Compound; Symmetry; System; Functional; Substitution energy [eV]
molybdenite (MoS2); P6_3/mmc; As incorporated on the S sublattice (As_S), biaxial ε_∥ = +1.5% on (0001), doping level 1/16; PBE+D3(BJ); 1.88